DFT results

SmAg3Se3 (#148) by r²SCAN (remark: 4f levels left out) => computed E_gap 1.11 eV